Calculated properties

## aqueous cleavage of the Si-O bond of Si(CF3)(OH)2-OSiH3 (a cluster model of a low-k film or a silane's monolayer) by water, 3 further explicit waters, in pure water, associative path
ωB97M-V/SMD//B3LYP-D4 results
remark: this method missed its lab check
electronic energy of the third intermediate relative to the separated reactants (adduct): -22.0 kJ/mol
electronic energy of the fourth transition state relative to the separated reactants (Si-O breaks): -17.9 kJ/mol
electronic energy of the product complex relative to the separated reactants: -33.9 kJ/mol

## rupture of the Si–N bond of Si(NH2)F2-N(SiH3)2 (a molecular model of silicon nitride) by the HF2⁻ anion together with the NH4⁺ cation in water, 3 further explicit waters, etchant at 1 mol/L, its parts already together, associative path
ωB97M-V/SMD//B3LYP-D4 results
remark: this method missed its lab check
electronic energy of the third intermediate relative to the separated reactants (adduct): -157.6 kJ/mol
electronic energy of the fourth transition state relative to the separated reactants (H transfer): -111.2 kJ/mol
electronic energy of the fourth intermediate relative to the separated reactants (adduct): -125.8 kJ/mol
electronic energy of the fifth transition state relative to the separated reactants (Si-N breaks): -96.2 kJ/mol
electronic energy of the product complex relative to the separated reactants: -182.0 kJ/mol